Computed values

In₂Ga₄As₃P₃ (Cm) by rSCAN (remark: doubtful: it includes the strain energy of another functional's geometry) → InGa₂P₃–InGa₂As₃ mixing energy (Cm endmembers as reference) 5.900 meV/atom